DFT results

At the DFT-PBEsol level, Ga5AlN5As in P3 (remark: doubtful) shows a static ε_r of 12.7.
According to DFT-PBEsol, KRb4AuO2Te in #123 has a static ε_r of 8.6.
At the DFT-PBEsol level, rock-salt sodium bromide in #225 shows a static ε_r of 6.5. As measured, it has a static permittivity of 6.1 (NaCl type).
According to DFT (r2SCAN), La7LuSi8O28 in P1 has a static ε_r of 11.9.
At the DFT-PBEsol level, Mg2Cd4S4TeSe in #8 (remark: doubtful) shows a static ε_r of 9.1.
According to DFT-PBEsol, MgCd3SeTe3 in #6 (remark: doubtful) has a static ε_r of 11.0.
At the DFT (r2SCAN) level, La4Al3GaO12 in #2 shows a static ε_r of 27.0.
According to DFT-PBEsol, Rb2PdH4 in #139 has a static ε_r of 6.0.
At the r²SCAN+D3(BJ)-ATM level, MgZn3Se2Te2 in #8 (remark: doubtful) shows a static ε_r of 9.6.
According to DFT-PBEsol, lithium metathioborate in #122 has a static ε_r of 8.0.
According to DFT-PBEsol, Na2MgZrSe4 in #10 (remark: doubtful) has a static ε_r of 48.7.
According to DFT-PBEsol, Fr2Se in #225 has a static ε_r of 7.1.
At the DFT-PBEsol level, LaSc3O6 in #146 shows a static ε_r of 23.4.
According to DFT-PBEsol, CsTlSe2 in I4/mcm (remark: doubtful) has a static ε_r of 10.7.
According to DFT (r2SCAN), cadmium silicon diphosphide in #122 has a static ε_r of 12.1.
According to DFT-PBEsol, Ag3InTiSe4 in P-43m has a static ε_r of 11.4.